Calculations on B-steps, running along a close-packed direction with triangular microfacets, on the (111) surface of NiSi2 (CaF2-type, no reconstruction, step one layer high) with LDA on rescaled PBEsol geometries (remark: the same calculation in r2SCAN+rVV10 missed its lab check; not converged with the slab's thickness or the k-mesh) yield an isolated-ledge energy per unit length extrapolated from vicinal surfaces with 4.4–14.3 Å wide terraces of 105.1 meV/Å. Calculations on the step along [1-10] on the (110) surface of Cu (Fm-3m) (unreconstructed, one layer high) with GGA-PBEsol (remark: the same calculation in r2SCAN+rVV10 missed its lab check; not converged with the slab's thickness or the k-mesh) yield an isolated-ledge energy per unit length extrapolated from vicinal surfaces with 5.4–16.1 Å wide terraces of 2.3 meV/Å. With GGA-PBEsol, we obtain for the [1-11]-oriented step edge on the (110) face of MoSi2 (C11b structure, unreconstructed, monolayer-high step) (remark: the same calculation in r2SCAN+rVV10 missed its lab check) an isolated-ledge energy per unit length extrapolated from vicinal surfaces with 5.9–13.7 Å wide terraces of 122.3 meV/Å. With r²SCAN+rVV10 on rescaled PBEsol geometries, we obtain for the square-microfaceted, densely packed step (type A) on the (111) surface, terminated by N atoms, of cubic TiN (No. 225) (not reconstructed, height of one monolayer) (remark: this method missed its lab check; run without spin, though a magnetic state lies lower; the unreconstructed terrace may be unstable against steps; a single point with large forces left, so relaxing it would change the energy) an isolated-ledge energy per unit length extrapolated from vicinal surfaces with 4.3–12.0 Å wide terraces of -242.6 meV/Å.